DFT results

| Crystal | Case | Method | Bi-O internuclear distance [Å] |
|---|---|---|---|
| gaseous Bi(OH)⁺ | doublet, cation of: hydroxobismuth | ωB97X-D3(BJ) | 1.972 |